Simulation summary

Ti₂RhPtCu₂Al₂ (P-4m2, no. 115), neutral aluminum-on-copper antisite (Al_Cu) (site 2 of 2), cell size N_atoms = 32
functional: r2SCAN+SOC
near-Fermi-level density of states (DOS, window half-width ≈ 0.4 eV): 0.463 states/eV per atom

Pd5AuCu2 (I4/mmm), neutral N interstitial, 32-atom cell
functional: DFT-LDA
near-Fermi-level density of states (DOS, window half-width ≈ 0.4 eV): 0.856 states/eV per atom